Simulation summary

Task: estimate the DFT-HSE06 result for an N atom (bonded to 3 Si at 1.72 to 1.79 Å; 5.7 Å into the amorphous Si3N4 from the interface at the Ga face (0001) of GaN) in a stack of Si3N4/GaN structure with polar interfaces (remark: one small model of the interface).
Answer: intrinsic-atomic-orbital (IAO) charge of N (ground state) -1.11 e

Task: estimate the DFT-HSE06 result for an N atom (bonded to 4 Ga at 1.94 to 1.96 Å; 1.3 Å into the Al0.25Ga0.75N from the interface at the metal face (0001) of Al0.25Ga0.75N) in a stack of Si3N4 on the polar faces of Al0.25Ga0.75N (remark: one small model of the interface).
Answer: intrinsic-atomic-orbital (IAO) charge of N (ground state) -0.86 e